Calculated properties

- AgIn2Te3I (space group Cm), (010) surface, 11.1 Å film: sX-LDA calculated E_g 0.93 eV
- NiAgAl2 (space group P4/mmm): PBEsol average volume per atom 13.8 Å³ per atom